DFT results

V7Ag (space group Im-3m) by HSE06 => atomic volume 13 Å3/atom